## thermal ALD cycle Ir(CH2CHCH2)3/purge/O3/purge/H2/purge for Ir growth on Ir(100), doses: 10 Pa for 2 s then 100 Pa for 10 s then 100 Pa for 10 s, with 5 s purges
a mean-field microkinetic model on RPBE//rev-vdW-DF2 (worse than guessing on published processes) results
remark: this model missed its lab check; the model has no sink for the precursor's carbon, so any that stays limits growth; etching; that may be false, as this functional puts deposition too far uphill; etching may be this functional's error
net Ir deposition per ALD cycle at 100 °C: -1500 atoms/nm²
net Ir deposition per ALD cycle at 200 °C: -1.5e+07 atoms/nm²
net Ir deposition per ALD cycle at 300 °C: -1.2e+07 atoms/nm²
net Ir deposition per ALD cycle at 400 °C: -1e+07 atoms/nm²

## amorphous In-Zn oxide (In:Zn = 1:2), Zn atom (neighbours O at 1.94, 1.94 and 1.98 Å; H at 1.81 Å; nearest metal Zn at 2.73 Å; 1.81 Å from the defect) at an O vacancy holding one H (charge +1; as H on metal; the missing O was bonded to 4 Zn; nearest metals Zn at 1.9 Å, Zn at 1.9 Å, Zn at 2.0 Å, Zn at 2.5 Å and Zn at 3.5 Å)
HSE06 ΔSCF on r²SCAN geometries results
remark: not checked against measurements; a learned potential made the glass; without the cell's charged background, about 0.2 eV higher per unit of positive charge
core-electron binding energy shift ΔCEBE of Zn 2p from the Zn mean in the defect-free film: 0.49 eV

## α-AlF3(01-12) plus one AlF3 unit, ligand transfer F* + Al(CH3)3 → CH3* + AlF(CH3)2, which hands CH3 to the added Al atom (originally bonded to 5 F; already with 2 CH3 in place of as many F), surface unit cell of 1.92 nm²
r²SCAN+rVV10 results
remark: other bonds change too; the saddle may be that of another motion
ZPE correction to the activation energy from the adsorbed state: -0.01 eV
ZPE correction to ETS (referenced to separated reactants): 0.00 eV

## polar orthorhombic hafnium dioxide [Pca2_1], H at an interstitial site paired with Ti substituting for Hf, charge 0, spin 1/2, about C1 symmetry, nucleus: Hf with 7 O at 2.04 to 2.23 Å, 3.32 Å from the atom with the most spin
PBEsol on HSE06 geometries results
remark: the electron may be partly the host's own
atomic spin population (Voronoi partitioning): 0.007 electrons

## Au (gold) [Fm-3m], Na diffusing by the vacancy mechanism, substitutional on the Au site, paired with V_Au
optB86b-vdW on r²SCAN geometries results
remark: the same calculation in r2SCAN missed its lab check on differences between solutes
Ea for diffusion, equilibrium cv: 1.12 eV
activation energy of diffusion at a fixed vacancy concentration: 0.51 eV

## (101)-oriented alpha-cristobalite SiO2 with 4.9 Q3 Si-OH surface sites per nm², band of the antisymmetric Hf-O stretch of OH bonded to Hf (one mode per cell) at the reacting site before the step Hf-O-H* + Zr(NMe2)4 → Hf-O-Zr(NMe2)3* + HNMe2 (earlier: HfCl4 binds at O-H and loses Cl as HCl, then H2O replaces the grafted group's Cl with OH, releasing HCl (three times)), 1.6 nm² supercell
PBEsol results
average length of the stretching bonds: 2.040 Å

## otherwise H-covered diamond(001)-2×1, reaction CH3* + H* → CH4(g) (recombinative desorption) at the two atoms of one dimer (C-CH3 and C-H), 1.01 nm² cell
rev-vdW-DF2//r²SCAN+rVV10 results
remark: r2SCAN+rVV10 missed its lab check on barriers; a higher saddle may lie on the way; the saddle covers only part of the step
activation energy Ea: 3.97 eV
reverse barrier from the adsorbed products: 1.27 eV

## bare NiSi(010), in the setting Pnma, whose b is the shortest axis, Cl atom (in Cl4W; bonded to W, and to Ni of the surface; Cl-W 2.35 Å, Cl-surface Ni 2.43 Å) of reacted WCl5 (split into Cl4W (on Ni and Si) and Cl (on Si)), coverage 0.89 per nm²
r²SCAN ΔSCF on r²SCAN+rVV10 geometries results
remark: not checked against measurements; the thin slab distorts; the surface is metastable, as it has a lower form; other products may be lower
Cl 2p3/2 BE shift (after adding the work function of the surface without adsorbates, reference: Cl attached to H in HCl vapor): -4.12 eV
Cl 2p3/2 BE shift, initial-state part (adsorbate-free surface WF added, reference: Cl bonded to H in gas-phase HCl): 0.04 eV
Cl 2p3/2 BE shift due to final-state effects, referenced to Cl bound to H in HCl vapor (WF of the adsorbate-free surface added to the BE): -4.16 eV

## zinc-blende gallium(III) phosphide [F-43m], H at an interstitial site, charge +1, C3v symmetry, local vibrational mode: the highest of 4, mainly a stretch of P-H
r2SCAN results
KE(defect H)/KE(mode): 0.98
fractional contribution to the mode kinetic energy from a P neighbour 1.42 Å away from the H of the defect: 0.02
angle between ⟨111⟩ and the displacement of the defect H atom: 0 degrees

## a bilayer of SnSSe (S-Sn-Se from the bottom) on PtSe2 in AbC CaB stacking, sites lettered from the bottom, anions in capitals, strained to a common lattice
HSE06-D3(BJ) on r²SCAN+rVV10 geometries results
remark: not checked against measurements; sensitive to the layer spacing, which this method didn't relax
relative energy with respect to AbC AbC stacking: 164.52 meV per unit cell

## amorphous GaZnO_x (Ga/Zn = 1/2), O atom (bonded to 1 Ga and 2 Zn; 2.82 Å from the defect) at an O vacancy holding one H (charge +1; as H on metal; the missing O was bonded to 1 Ga and 2 Zn; nearest metals Ga at 1.8 Å, Zn at 1.9 Å, Zn at 2.4 Å, Zn at 3.3 Å and Zn at 3.4 Å)
HSE06 on r²SCAN geometries results
remark: such values missed their lab check; a learned potential made the glass
¹⁷O quadrupole coupling C_Q (eQV_zz/h): 4.91 MHz

## substitutional fluorine impurity (F_O) in an amorphous oxide of Ga and Zn in the atomic ratio 2:1, site: O, original coordination: 2 Ga (1.82, 1.95 Å) + 1 Zn (1.98 Å), Fermi level: CBM, reference states: ½F2 and ½O2
DD-PBE0 results
remark: a learned potential made the glass; not checked against measurements; one site in one model
E^f (q = +1): 0.42 eV

## one W atom in Ru(10-11) (substitutional site, top surface layer)
BEEF-vdW on rescaled rev-vdW-DF2 geometries results
remark: the same calculation in rev-vdW-DF2 missed its lab check on pure metals
E_sub (W replacing Ru, solid W and Ru as references): 0.13 eV
segregation energy E_seg with respect to the same type of site at a depth of 4.4 Å (negative if this site is favoured): 0.40 eV

## SiH2Cl2 adsorbed on Si-terminated TaSi2(10-12) precovered with 7.9 CH3O per nm², 1.53 nm² cell
rev-vdW-DF2 results
remark: this method missed its lab check on clean surfaces; the surface itself rearranges; the layer rearranges into a lower form than its reference; an adsorbed state may be short-lived; it may split as it lands; the layer has a lower arrangement that the search missed; the search may have missed a lower arrangement of the layer; may include a further rebuilding of the surface
surface binding energy of the adsorbate, Eb (negative if bound): -0.33 eV

## a-InGaZnO (In:Ga:Zn = 5:1:3), O atom (bonded to 4 In at 2.15 to 2.39 Å), non-defective cell, melt-quench realization 5
r2SCAN results
remark: such values missed their lab check; a learned potential made the glass
¹⁷O quadrupole coupling C_Q (eQV_zz/h): 2.79 MHz
asymmetry ηQ of the quadrupole coupling tensor: 0.79

## 2H-aluminum nitride, Hf substituting for Al paired with B substituting for Al, charge state +1, C1 symmetry
r2SCAN results
mean separation of the defect's boron atom from 4 neighbouring nitrogen atoms: 1.672 Å
net integrated spin magnetization: 0 μB

## β-silicon nitride [P6_3/m], Ir at an interstitial site, charge +2, spin 1/2, about Ci symmetry, nucleus: Si with 4 N at 1.71 to 1.78 Å, 2.8 Å from the atom with the most spin, mean of 2 alike
PBEsol on HSE06 geometries results
remark: the isotropic part lacks core polarization
isotropic hyperfine constant a(²⁹Si): -0.37 MHz
axial spin-dipolar term b of the ²⁹Si A-tensor (A∥ = a_iso + 2b): -0.58 MHz

## wurtzite zinc(II) oxide, Fe at an interstitial site, q = +2, S = 4/2, without phonon–carrier scattering, orientational average
r²SCAN + T-matrix and Boltzmann transport results
remark: this method missed its lab check on dopants that give free carriers; the defect's scattering is probably a little low; leaves out scattering by the defect's spin or reorientation
phonon thermal conductivity at room temperature and a defect density of 1 × 10¹⁷ cm⁻³: 48.0 W/(m K)
lattice thermal conductivity at room temperature for a defect concentration of 1 × 10¹⁸ cm⁻³: 47.4 W/(m K)
lattice thermal conductivity κl (300 K, 1e19 defects/cm³): 42.9 W/(m K)
κ_latt(300 K) at a defect concentration of 1×10²⁰ cm⁻³: 26.5 W/(m K)
kL (300 K, defect conc. 1e21 cm⁻³): 9.92 W/(m K)

## amorphous Ta2O5 layer between (001)-oriented TiN electrodes with an additional 5.2 oxygen atoms per square nanometre, N on O's site (2.0 Å into the amorphous Ta2O5 from the electrode's outer plane; nearest its centre are N at 0.0 Å, Ti at 1.8 Å and Ta at 1.9 Å) in a stack
PBEsol on r²SCAN geometries results
remark: atoms' shifts narrowly missed their lab check; one small model of the interface
defect-induced initial-state ΔEB(O 1s) for one atom at a distance of 3.0 Å from the defect center: -0.06 eV
defect-induced initial-state ΔEB(N 1s) for one atom at a distance of 3.1 Å from the defect center: -0.13 eV
defect-induced initial-state ΔEB(O 1s) for one atom at a distance of 3.1 Å from the defect center: -0.04 eV
defect-induced initial-state ΔEB(Ti 2p) for one atom at a distance of 3.2 Å from the defect center: -0.01 eV
defect-induced initial-state ΔEB(O 1s) for one atom at a distance of 3.2 Å from the defect center: -0.16 eV
defect-induced initial-state ΔEB(N 1s) for one atom at a distance of 3.3 Å from the defect center: -0.11 eV

## Ta atom dissolved interstitially in amorphous Ir45Ta55, optimized from starting points in the largest free-volume pockets, avg. over sites
RPBE on r²SCAN geometries results
remark: not checked against measurements; a learned potential made the glass; other atoms move most in some hops
solution energy at the transition state of the lowest-barrier hop (bulk Ta reference): 1.96 eV

## fluorine-passivated Si(100)-2×1 surface with one fluorine atom on each dimer atom, etch step (*Si)2(*SiF)Si• + SF4(g) → (*Si)2(*SiF)SiF + SF3(g) (the dangling bond taking F from SF4), 1.18 nm² supercell
r²SCAN+rVV10 results
remark: a structure isn't fully relaxed
change in perpendicular dipole moment per cell from the starting surface to the end of the step (positive towards the vacuum, any evolved gas removed): -0.12 e Å

## an extra Mo atom in amorphous TeO2, Fermi level at mid-gap
r2SCAN results
remark: not checked against measurements; a learned potential made the glass; no lower charge was tried
minimum-energy charge state q: 0.00 e

## a-Al2O3-coated a-InGaZnO4, In atom (bonded to 4 O at 2.03 to 2.11 Å and 1 F at 2.28 Å; bonded to the added F; 1.3 Å into the amorphous InGaZnO4 from the interface) at an O vacancy with added H and F (charge +2; 0.1 Å into the amorphous Al2O3 from the interface) in a stack
r²SCAN ΔSCF on HSE06 geometries results
remark: atoms' shifts narrowly missed their lab check; one small model of the interface; includes a wider rearrangement of the stack
EB − ⟨EB⟩ for In 3d (average taken inside the amorphous InGaZnO4 without the defect): 0.91 eV

## the aqueous cleavage of the Si-O bond of SiF3-OTi(OH)3 (a cluster model of a silicate of Ti) by H3PO4, 3 further explicit waters, etchant at 1 mol/L, associative path
ωB97M-V/C-PCM//B3LYP-D4 results
remark: this method missed its lab check; includes the metal's uptake of water; the metal may hold too few waters; forms with a further bridge, which can be much lower, were left out
reactant-complex free energy at 25 °C, referenced to the free reactants: -7.4 kJ mol⁻¹
ΔG_TS1 relative to the sum of the isolated reactants (Si–O bond making, T = 25 °C): 7.1 kJ mol⁻¹
free energy of intermediate 1 (adduct) at 25 °C with respect to the separated reactants: -16.7 kJ mol⁻¹
G_rel of the 2nd TS (2 H transfers, T = 25 °C, zero at isolated reactants): 38.0 kJ mol⁻¹
Gibbs free energy of the second intermediate (adduct) relative to the separated reactants at 25 °C: 28.5 kJ mol⁻¹
ΔGPC relative to isolated reactants (T = 25 °C): 16.4 kJ mol⁻¹

## clean Cu(110), Cl atom (in Cl4Mo; bonded to Mo, and to 2 Cu of the surface; one of 2 alike) of the adsorbed product of the step MoCl5 → MoCl4* + Cl*, θ = 0.93 nm⁻²
r²SCAN on r²SCAN+rVV10 geometries results
remark: the product may have lower forms
net Bader charge of the chlorine atom in the ground state: -0.55 e
Bader atomic charge q(Cl) in the core-hole final state, hole charge counted: -0.03 e
Bader electrons gained by the adsorbate upon core-hole creation (overestimates the charge transfer): 0.66

## TiO2/ZrO2 superlattice (anatase structure, (100) orientation), 2 and 2 cation planes in turn, stress-free, space group P2/c, the ideal anatase cell's axes, single domain at 0 K and fixed strain
PBEsol results
remark: the same calculation in r2SCAN+rVV10 missed its lab check
relative permittivity perpendicular to the layers, evaluated between ±1 MV/cm: 27.8
P(1 MV/cm) − P(0) normal to the layers: 2.37 μC cm⁻²
energy storage density at 1 MV/cm perpendicular to the layers: 1.19 J/cm³

## CoCp2 adsorbed on hydroxylated β-Ga2O3(010), with 5.8 terminal OH and 5.8 bridging OH per nm², molecularly adsorbed at 0.73 per nm²
RPBE-D3//r²SCAN+rVV10 results
remark: not checked against measurements
adsorption energy, negative when adsorption is favourable: -0.89 eV

## wurtzite gallium(III) nitride, Ru substituting for Ga, charge -1, spin 2, about Cs symmetry, nucleus: N with 3 Ga at 1.90 Å and 1 Ru at 2.15 Å, 2.15 Å from the atom with the most spin, mean of 2 alike
PBEsol on HSE06 geometries results
remark: the ground state is unsure
isotropic hyperfine parameter A_iso of ¹⁴N: 4.23 MHz
¹⁴N dipolar HFCC A_dip (A∥ = A_iso + 2A_dip): 0.88 MHz
quadrupolar coupling constant CQ for nitrogen-14: -0.71 MHz
atomic spin population (Voronoi partitioning): 0.189 electrons

## Ti_3 cluster on hydroxylated α-Al2O3(0001) with 15.3 bridging OH groups per nm², energetically lowest form found, including reactive binding to the surface
r²SCAN+rVV10 results
remark: this method missed its lab check; it reacts with the surface, and a lower structure may well be missing
formation energy per metal atom (reference: bulk metal): -0.39 eV

## the reaction PF* → F* + P* on Co/Si-terminated CoSi2(110)
rev-vdW-DF2 results
dTS(F-P), breaking bond: 1.88 Å
abs(ν_imag) at the TS, rigid slab: 161 cm-1
transition-state net Bader charge of the adsorbate: -0.69 e
zero-point energy correction to the forward activation energy: -0.02 eV

## SiH2Cl2 on Mo3Si(110) with Si termination and an F precoverage of 14.8 per nm², 1.35 nm² surface supercell
RPBE//rev-vdW-DF2 results
remark: the same calculation in rev-vdW-DF2 missed its lab check on clean surfaces; the surface itself rearranges; the layer rearranges into a lower form than its reference; it may split as it lands; may include a further rebuilding of the surface
surface binding energy of the adsorbate, Eb (negative if bound): 0.12 eV

## W substituting for Si at the (211) twin boundary in C11b MoSi2, one solute atom per 0.85 nm²
PBEsol results
remark: not checked against measurements
solute-induced change in the work of separation per solute atom in the Rice-Wang model, lowest-energy site on either fracture surface (negative = embrittling): 0.44 eV